First-principles data

r2SCAN+U predicts that Fe2V4O13 (space group No. 10) has a calculated direct gap Eg^dir of 2.80 eV.